First-principles data

With rev-vdW-DF2//r2SCAN+rVV10, we obtain for the removal of one surface atom as Au(g) on initially bare Au(100), after adsorbing 3.0 H per nm² (1.34 nm² cell) (remark: not checked against measurements; an upper bound) an E_removal (easiest site found, any ligands from the surface) of 4.00 eV.